Simulation summary

compound  space group  system  method  ΔH<sub>f</sub> [eV/atom]  expt.
KPt4P  P-1  no spin  r²SCAN  -0.30  -
NaMoS2  P-1, triclinic  -  r²SCAN  -1.07  -
monoclinic MgN<sub>5</sub>NbTi<sub>2</sub>  Cm, #8  -  r²SCAN  -1.38  -
VTcBr2Cl4  C2  -  r²SCAN  -1.17  -
orthorhombic F<sub>6</sub>GaRbZr  Cmcm, #63  -  r²SCAN  -3.30  -
Te  I41/amd  -  GGA-PBE  0.22  Te (amorphous): formation enthalpy 2.7 kcal/mol (298 K, amorphous precipitate)
CsLi2Cl3  Cmc21  -  r2SCAN+rVV10  -2.20  -
orthorhombic Ba<sub>2</sub>P<sub>2</sub>Zn  Ibam, #72  -  r²SCAN  -1.10  -
orthorhombic Cu<sub>2</sub>RbS<sub>4</sub>V  Ama2, #40  -  r2SCAN+rVV10  -0.98  -
tetragonal Cu<sub>3</sub>O<sub>8</sub>ScSr<sub>4</sub>  P4/mnc, #128  -  r²SCAN  -2.35  -
orthorhombic BO<sub>4</sub>P  C222<sub>1</sub>, #20  -  r²SCAN  -2.46  -
Mn2Rh4AlSb  P4/mmm  -  r²SCAN  -0.69  -
monoclinic ordered MoAs<sub>1.5</sub>P<sub>0.5</sub>  Cm, #8  -  r²SCAN  -0.33  -
hexagonal Cd<sub>3</sub>Cs<sub>2</sub>K  P6<sub>3</sub>/mmc, #194  -  r²SCAN  0.02  -
tetragonal BiKZn  P4/nmm, #129  -  r2SCAN+rVV10  -0.34  -
orthorhombic BaCuMnP<sub>2</sub>  Cmme, #67  -  r²SCAN  -0.84  -
NiMnCl6  R-3  -  r2SCAN+rVV10  -1.09  -
orthorhombic F<sub>5</sub>KTe  Pbcm, #57  -  r²SCAN  -2.58  -
zircon DyO<sub>4</sub>V  -  -  GGA-PBE  -3.05  -
hexagonal BiF<sub>6</sub>Rb  P6<sub>3</sub>/mmc, #194  -  r²SCAN  -2.37  -
tetragonal Li<sub>3</sub>NbO<sub>4</sub>  I-42m, #121  -  HSE  -2.47  -
monoclinic MoS<sub>2</sub>  C2/m, #12  -  r2SCAN+rVV10  -0.81  MoS2 (hexagonal, P63/mmc): formation enthalpy -275.7 kJ/mol (298 K)
monoclinic LiMgN<sub>5</sub>Si<sub>3</sub>  P2<sub>1</sub>, #4  -  GGA-PBE  -1.06  -
cubic NbPtSn  F-43m, #216  -  GGA-PBE  -0.33  -
Ba4N2Se  P2/m  -  r²SCAN  -1.04  -
Na2S2O7  C2  -  r²SCAN  -1.70  Na2S2O7 (P-1): formation enthalpy -1938 kJ/mol, or -1.826 eV/atom (298 K)
monoclinic F<sub>6</sub>Rb<sub>3</sub>Tl  P2<sub>1</sub>/c, #14  -  r²SCAN  -2.65  -
NaMg2PCl2  P-3m1  -  r2SCAN+rVV10  -1.59  -
KCdP  P63/mmc  -  r²SCAN  -0.48  -
orthorhombic FH<sub>2</sub>O<sub>2</sub>Y  Pmmn, #59  -  r2SCAN+rVV10  -2.67  -
orthorhombic CrO<sub>4</sub>Pd  Cmmm, #65  -  r²SCAN  -1.29  -
tetragonal MgRb<sub>2</sub>S<sub>4</sub>Si  I-42m, #121  -  r2SCAN+rVV10  -1.37  -